{"compound": "bixbyite indium sesquioxide", "space_group": "Ia-3", "system": "B_{O} defect, q = +5, B displaced from the lattice site on relaxation, similar to a vacancy–interstitial complex", "method": "HSE06", "interatomic distance between B and the closest of the oxygen atoms neighboring it or its unrelaxed position [angstrom]": 1.47, "radial force constant for the shortest B–O contact (counting O atoms neighbouring B or its unrelaxed site) [eV/Å²]": 13.2, "distance r(B–O) to the 2nd nearest of the O atoms adjacent to B or to its site before relaxation [angstrom]": 1.47, "B–O stretching force constant for the 2nd nearest O atom among the neighbors of B and of its initial site [eV/Å²]": 12.4, "B–O distance for the 3rd nearest O atom among the neighbors of B and of its initial site [angstrom]": 1.50, "B–O stretching force constant for the 3rd nearest O among the neighbors of B and of its initial site [eV/Å²]": 9.4}